| compound | symmetry | method | V/N [Å³/atom] |
|---|---|---|---|
| Cu$_{2}$ZnGeSeS$_{3}$ | Cm, No. 8 | r2SCAN | 19 |